DFT results

Compound & Space group & Case & Functional & Remark & Result \\
\hline
Ag₄Ca₅Pd (101) surface & P4/mmm & 14.1 Å thin film & HISS & doubtful: it includes the strain energy of another functional's geometry & surface formation energy 0.7 J m-2 \\
B₂Ga₃NP₄ & R3m & - & HSE06 hybrid DFT & doubtful: it includes the strain energy of another functional's geometry & ΔEf -0.2 eV per atom \\
AlHf₃Ru₄ & R3̄m & Zr incorporated on the Hf sublattice (14-fold site), 1 out of 12 & r2SCAN meta-GGA & - & density of states N(E) averaged over approximately EF ± 0.4 eV 0.389 states/eV per atom \\
fluorite-type cobalt disilicide & Fm3̄m & Pd incorporated on the Si sublattice, 1 out of 32 & r2SCAN+rVV10 & doubtful & substitutional energy 1.5 eV \\